Simulation summary

Q: What does PET-OMat-S (machine-learned potential) give for SiGe in P2₁?
A: The mixing energy relative to Ge and Si in the P43212 structure is 38.60 meV per atom.